Calculations on CsRbMgSe2 (I-4m2) with DFT (r2SCAN) (remark: doubtful) yield a hole mass (harmonic mean over directions) of 4.160 m_e. Calculations on Cu2Au2Ag (C2/c) (-0.75% biaxial strain in the (001) plane) with PET-OMat-S (machine-learned potential) (remark: without LO-TO splitting) yield a highest zone-center phonon frequency of 195 cm⁻¹. Calculations on NiTi3N (Cmcm) (lattice fixed to that of Zr3NiN) with PET-OMat-S (machine-learned potential) (remark: without LO-TO splitting) yield a highest zone-center phonon frequency of 388 cm⁻¹. Calculations on Ni2LaP2 (I4/mmm) (ε_biax = +2% in the (001) plane, all other strains zero) with DFT (r2SCAN) yield a mean distance to the nearest neighbour of 2.482 Å, a shortest distance from La to its first shell of neighbours of 3.165 Å and a longest distance from La to its first shell of neighbours of 3.171 Å. Calculations on Ta2Hf2CN (Cmmm) with optB88-vdW yield a volume of 15 Å³ per atom. With DFT (r2SCAN), we obtain for ScHf2N (P63/mmc) a volume of 18 Å³ per atom. Calculations on CdAg2Se4 (I41/a) with r²SCAN+rVV10 (remark: doubtful: the cell's symmetry or starting geometry may have kept it from a lower structure) yield a density of states within about 0.4 eV of the Fermi level of 0.325 states/eV per atom. Calculations on Mo3Ta5 (P4/mmm) with EAM (force field) yield an elastic constant C44 of 94.23 GPa, a Poisson's ratio (Hill average) of 0.329, a longitudinal speed of sound in a polycrystal of 4.675 km/s, a transverse speed of sound in a polycrystal of 2.361 km/s and an elastic Debye temperature of 306.3 K. Calculations on ZnLaSi (P63/mmc) with PET-OMat-S (machine-learned potential) yield a volume of 23 Å³ per atom. Calculations on InCuY2 (Fm-3m) with PET-OMAD-S (machine-learned potential) (remark: without LO-TO splitting) yield a highest zone-center phonon frequency of 152 cm⁻¹. Calculations on Zr3NbC4 (Pmmm) with MACE-MPA-0 (machine-learned potential) yield a lowest optical phonon at the zone centre (negative if imaginary) of 136.9 cm⁻¹. With SevenNet-l3i5 (machine-learned potential), we obtain for HgSnSTe (C2/m) a volume of 27 Å³ per atom.